DFT results

| Compound | Space group | System | Method | Remark | Result |
|---|---|---|---|---|---|
| Cu | - | +1.6% uniaxial strain along [110] | DFT-PBEsol | - | D(E) averaged from about 0.2 eV below to about 0.2 eV above EF 0.298 states/eV per atom; ⟨vF⟩ 10.86 10⁵ m/s; elastic strain energy 1.354 meV per atom; tension-positive uniaxial stress 2.051 GPa |
| tantalum tungsten chromium carbide (TaWCrC) | P3̄m1, no. 164 | -1.2% uniaxial strain along [0001] | vdW-DF-cx | - | D(E) averaged from about 0.2 eV below to about 0.2 eV above EF 0.775 states/eV per atom |
| cadmium mercury oxide (CdHgO₂) | P4/mmm, no. 123 | - | PBE+D3(BJ) | - | D(E) averaged from about 0.2 eV below to about 0.2 eV above EF 0.169 states/eV per atom; ⟨vF⟩ 3.534 10⁵ m/s |
| ε-ZrH2 | I4/mmm | - | WC | - | D(E) averaged from about 0.2 eV below to about 0.2 eV above EF 0.194 states/eV per atom; ⟨vF⟩ 4.544 10⁵ m/s |
| Fe₄Co₅Pt intermetallic | Cmmm, no. 65 | - | DFT-PBEsol | - | D(E) averaged from about 0.2 eV below to about 0.2 eV above EF 0.950 states/eV per atom; near-EF spin polarization -63.03 %; maximum spin magnetic moment on a single atom 2.595 Bohr magnetons |
| B27-TiB | - | +2.25% shear strain between [001] and [010] | revTPSS | - | D(E) averaged from about 0.2 eV below to about 0.2 eV above EF 0.480 states/eV per atom |
| cobalt zirconium silicide (Co₂ZrSi₂) | I4/mmm, no. 139 | - | DFT-r2SCAN | - | D(E) averaged from about 0.2 eV below to about 0.2 eV above EF 0.437 states/eV per atom |
| NiPdGeSi | Pm, no. 6 | +0.8% uniaxial strain along [100] | DFT-PBEsol | - | D(E) averaged from about 0.2 eV below to about 0.2 eV above EF 0.299 states/eV per atom |
| westerveldite (FeAs) | - | +1.6% biaxial strain in the (001) plane, other dimensions held | DFT-PBEsol | doubtful | D(E) averaged from about 0.2 eV below to about 0.2 eV above EF 0.350 states/eV per atom; elastic strain energy 7.622 meV per atom |
| molybdenum palladium nickel silicide (Mo₂Pd₂NiSi₄) | P3m1, no. 156 | - | MS2 | - | D(E) averaged from about 0.2 eV below to about 0.2 eV above EF 0.466 states/eV per atom |
| tin bismuth tantalum oxide (Sn₂BiTaO₆) | P4/mmm, no. 123 | - | DFT-PBEsol | - | D(E) averaged from about 0.2 eV below to about 0.2 eV above EF 0.244 states/eV per atom |
| Sb2AlP3 | P-3m1 | - | DFT-r2SCAN | - | D(E) averaged from about 0.2 eV below to about 0.2 eV above EF 0.316 states/eV per atom |
| LaSn₃ intermetallic | Pm3̄m, no. 221 | on the lattice of LaPb3 | rSCAN | - | D(E) averaged from about 0.2 eV below to about 0.2 eV above EF 0.631 states/eV per atom |
| rubidium mercury chloride (RbHgCl₃) | Pm3̄m, no. 221 | - | DFT-PBE | - | D(E) averaged from about 0.2 eV below to about 0.2 eV above EF 0.078 states/eV per atom; Hill shear modulus 9.45 GPa; aggregate Young's modulus Y (VRH) 25.54 GPa; stiffness matrix element C11 45.92 GPa; stiffness matrix element C12 20.07 GPa; stiffness matrix element C44 7.65 GPa |
| Sr2RuFeO6 | P4/mmm | - | DFT-PBEsol | - | D(E) averaged from about 0.2 eV below to about 0.2 eV above EF 0.453 states/eV per atom; near-EF spin polarization 22.27 %; maximum spin magnetic moment on a single atom 3.100 Bohr magnetons |
| cadmium copper oxide (CdCuO₂) | R3m, no. 160 | +1% uniaxial strain along [0001], other dimensions held | DFT (LDA) | - | D(E) averaged from about 0.2 eV below to about 0.2 eV above EF 0.823 states/eV per atom; ⟨vF⟩ 1.892 10⁵ m/s; maximum spin magnetic moment on a single atom 0.000 Bohr magnetons |